DFT results

- one Cl atom on free-standing graphene with one N_4V_2 centre (a divacancy whose 4 rim atoms are N): transition-state theory on r2SCAN+rVV10 (remark: not checked against measurements; a lower site may be missing; the atom probably desorbs more easily than it passes; rough, by a factor of ten or more; no tunnelling) log10 of the rate of crossing the barrier through the sheet in s⁻¹ (from where it lands, 25 °C) -40.3, log10 of the prefactor for crossing the barrier through the sheet in s⁻¹ (from where it lands, 25 °C) 11.3, log10 of the rate of crossing the barrier through the sheet in s⁻¹ (from where it lands, 400 °C) -11.5, log10 of the prefactor for crossing the barrier through the sheet in s⁻¹ (from where it lands, 400 °C) 11.3
- hfac* + O* → CF₃C(O)CC(CF₃)O* + OH* step on Ir(100), hfac: hexafluoroacetylacetonate: harmonic transition-state theory on RPBE//rev-vdW-DF2 (remark: the barrier may be too low, as DFT didn't follow the whole path) log10 of the forward rate constant in s⁻¹ (200 °C, per site at unit coverages) 3.3, log10 of the forward rate constant in s⁻¹ (300 °C, per site at unit coverages) 5.0, log10 of the forward rate constant in s⁻¹ (400 °C, per site at unit coverages) 6.1, log10 of the backward rate constant in s⁻¹ (300 °C, per site at unit coverages) 3.6
- Ru (ruthenium) [P6₃/mmc, No. 194], ordered substitutional alloy with Ti occupying 1/16 of the Ru sites, neutral Ru15Ti cell of symmetry P-6m2, in tension along [0001], other stresses relaxed: r²SCAN (remark: run without spin, though a magnetic state lies lower at the highest stress) strain energy (at 15% tensile strain) 324.1 meV/atom
- NbC (niobium carbide) [Fm3̄m, No. 225], vacancy-assisted Sn migration, on Nb's site, paired with a vacancy of Nb: r²SCAN (remark: not checked against measurements) solute-vacancy binding energy (positive if they attract) 0.05 eV
- In₂O₃:Ta (Ia-3, [Ta] = 4.8×10²⁰ cm⁻³, 1.56% of In sites), periodic array of neutral dopants, site beside 6 O, at the undoped r2SCAN lattice, site symmetry 2, no spin-orbit coupling: LAK on r2SCAN geometries (remark: not checked against measurements; another form is close in energy, and other methods may prefer it) number of free electrons per dopant 2
- adsorbate-free Pd (111) facet, surface Pd atom (bonded to H and 9 Pd, and to Ge of the adsorbate; 0.1 Å above the adsorbate-free surface's top heavy atom; one of 3 alike) beside reacted GeH4 (split into GeH (on Pd) and 3 × H (on Pd)), coverage 0.95 per nm²: RPBE ΔSCF on r2SCAN+rVV10 geometries (remark: its lab check passed, but had no case like this; other products may be lower) core-level Pd 3d5/2 binding energy (from the Fermi level, calibrated to one measured line) 335.87 eV, core-level Pd 3d5/2 binding-energy shift (relative to the substrate's own line) 0.78 eV
- gas-phase reaction Sc(OH)₂Cl + H₂O → Sc(OH)₃ + HCl: collision-limit rate theory on ωB97M-V//ωB97X-D3(BJ) (remark: this method missed its lab check on rates; no saddle was found, and the real rate may be far lower; a structure keeps a stray imaginary mode) log10 of an upper bound on the reaction probability per collision (100 °C, high-pressure limit) -7.0, log10 of an upper bound on the reaction probability per collision (200 °C, high-pressure limit) -5.6, log10 of an upper bound on the reaction probability per collision (300 °C, high-pressure limit) -4.7, log10 of an upper bound on the reaction probability per collision (400 °C, high-pressure limit) -4.0
- two-layer SnSSe on SnS₂ heterostructure in the AbC AcB stacking, with S-Sn-Se sequence from the bottom in the top layer, sites lettered from the bottom, anions in capitals, strained to a common lattice: rev-vdW-DF2 (remark: not checked against measurements; sensitive to the choice of valence shells) interlayer spacing between the facing atomic planes 2.916 Å
- gas-phase protolysis Pt(MeCp)(CH3)3 + (CH3)3CNH2 → Pt((CH3)3CNH)(MeCp)(CH3)2 + CH4: ωB97M-V//ωB97X-D3(BJ) (remark: this method missed its lab check on activation energies) activation enthalpy at 298 K (from separated reactants, singlet path) 191.8 kJ/mol
- Re_5 cluster on the clean ZrN(100) surface, unreacted with the surface: RPBE (remark: the same calculation in r2SCAN+rVV10 missed its lab check; the program warned about an electronic state; the flat form isn't level) energy of the heaped or upright form less the flat-lying form -1.29 eV
- gas-phase ion-pair formation e⁻ + AlMe2(iPr-amd) → AlMe(iPr-amd)⁺ + CH3⁻ + e⁻, iPr-amd: N,N'-diisopropylacetamidinato: B2GP-PLYP-D3(BJ)//ωB97X-D3(BJ) (remark: not checked against measurements) thermochemical threshold energy at 0 K 8.39 eV
- diamond cubic Si [Fd-3m], Zn on Si's site next to interstitial Cu, net spin 1 μB at charge 0 and 0 μB at charge -1: HSE mass-weighted displacement ΔQ between the charge states (0/-1) 1.54 amu^½ Å, largest displacement of an atom between the charge states (0/-1) 0.12 Å